MnCoS (space group F-43m)
functional: DFT-PBEsol
density of electronic states g(E) within roughly 0.2 eV on either side of the Fermi level: 0.620 states/eV per atom
Fermi velocity averaged over the Fermi surface: 2.479 10⁵ m/s
spin polarisation of the electronic states near the Fermi level: 99.53 %
max. atomic spin moment ms: 3.130 μB

Cu
functional: WC
density of electronic states g(E) within roughly 0.2 eV on either side of the Fermi level: 0.300 states/eV per atom
Fermi velocity averaged over the Fermi surface: 10.84 10⁵ m/s

NbMo2CN2 (space group P-6m2), -0.5% biaxial strain in the (11-20) plane
functional: DFT (LDA)
density of electronic states g(E) within roughly 0.2 eV on either side of the Fermi level: 0.281 states/eV per atom

orthorhombic ZnNi₂Mn (space group Pmmm), shear strain of +1.5% between the [010] and [100] directions
functional: WC
density of electronic states g(E) within roughly 0.2 eV on either side of the Fermi level: 0.449 states/eV per atom
Fermi velocity averaged over the Fermi surface: 4.431 10⁵ m/s
spin polarisation of the electronic states near the Fermi level: 4.79 %
max. atomic spin moment ms: 3.331 μB

orthorhombic TiZrSiGe (space group Pmmm)
functional: TPSS
density of electronic states g(E) within roughly 0.2 eV on either side of the Fermi level: 0.511 states/eV per atom
Fermi velocity averaged over the Fermi surface: 4.093 10⁵ m/s

W2CoNiSi2 (space group R-3m)
functional: DFT (LDA)
density of electronic states g(E) within roughly 0.2 eV on either side of the Fermi level: 0.649 states/eV per atom
spin polarisation of the electronic states near the Fermi level: 3.52 %
max. atomic spin moment ms: 0.768 μB

rhombohedral PdCo₃Si₄ (space group R3), +2% isotropic strain within the (10-10) plane
functional: DFT-PBEsol
density of electronic states g(E) within roughly 0.2 eV on either side of the Fermi level: 0.433 states/eV per atom
E_strained − E_unstrained: 9.981 meV atom⁻¹
average in-plane stress (σxx + σyy)/2 (tensile > 0): 6.851 GPa

CrW3C2N2 (space group Fmm2)
functional: DFT (LDA)
density of electronic states g(E) within roughly 0.2 eV on either side of the Fermi level: 0.378 states/eV per atom